DFT results

At the PET-MAD-S 1.6 (machine-learned potential) level, a neutral tungsten vacancy (V_W) in δ-CW (+0.5% biaxial (0001) strain, 36-atom supercell, W-rich conditions) shows a defect formation energy of 4.9 eV. According to PBE, S substituting for C (next to 3 Nb and 2 Ta) in TaNbC2 [P-6m2] (1 in 16) has a ΔE_sub of 1.3 eV.